Computed values

TASK run on B on Si's site near the interface of SiO2 on Si(001) (model 2), 8.0 Å into the Si from interface 1 (remark: one site in one model; shallow levels aren't counted) finished: stable charge q for E_V ≤ E_F ≤ E_C of Si = -1 e